| Crystal | Space group | Functional | Result |
|---|---|---|---|
| Zn₄Si₂O₇(OH)₂ | #8 | r²SCAN | O 2p electron count per atom (filled states) 5.3; VBM-referenced center of mass of the occupied O 2p partial DOS -2.80 eV |
| Th₂Ga | #140 | r²SCAN | Ga 4p electron count per atom (filled states) 2.0; DOS-weighted average of E − E_F over occupied Ga 4p states -1.77 eV |